DFT results

- amorphous InGaZnO4, O atom (bonded to 2 Ga and 1 Zn; 3.49 Å from the defect) at an O vacancy (charge 0; the missing O was bonded to 1 In, 1 Ga and 2 Zn; nearest metals In at 1.7 Å, Ga at 1.7 Å, Zn at 2.4 Å, Zn at 2.8 Å and In at 3.6 Å): r²SCAN (remark: such values missed their lab check; a learned potential made the glass) ¹⁷O quadrupole coupling constant (C_Q) -5.07 MHz, η (EFG) 0.77